{"formula": "clean copper (111) surface", "case": "reaction Co(C5H5)(CO)* → Co(C5H5)* + CO* (further dissociation; following CoCp(CO)2 → Co(C5H5)(CO)* + CO*; the grafted Co is bonded to three Cu of the surface), 0.88 nm² supercell", "xc": "r2SCAN+rVV10", "Bader charge on the reacting Co atom in the transition state [e]": 0.52, "Bader charge on the reacting C atom in the transition state [e]": 0.75}